{"formula": "TcSBr", "sg": "F4̄3m", "case": "spin-unpolarized", "xc": "r²SCAN+rVV10", "density [g/cm³]": 5.51, "cohesive energy per atom [eV/atom]": 4.31, "electronic DOS g(EF) [per eV per atom]": 0.488}